Computed values

With r2SCAN, we obtain for a (100)-oriented film of CaMn₂NP (~7 Å thick, indexed on the ordered crystal's axes, outermost Mn replaced by Fe) a net magnetization of 0.74 μB per atom.
With PBEsol, we obtain for ZrNiAuAl in P-3m1 a single-crystal elastic constant C33 of 261.6 GPa, a single-crystal elastic constant C44 of 66.12 GPa, a Voigt-Reuss-Hill Poisson ratio ν_VRH of 0.307, a polycrystalline longitudinal sound velocity of 5.105 km/s, a vt (polycrystal) of 2.691 km/s and a θD^el of 353.9 K.
Calculations on neutral O in an interstitial position in rhombohedral Rb₃PoH in R3̄m (35-atom host supercell) with r2SCAN yield a greatest distance moved by any host atom of 0.229 angstrom.
Calculations on monoclinic Mg₆Cd₉Bi₂Se₁₃ in Cm (well-separated dopants) with PBEsol (remark: doubtful: the reference from which the result counts may be unsound) yield an energy of the pair relative to the two isolated defects of 0.154 eV.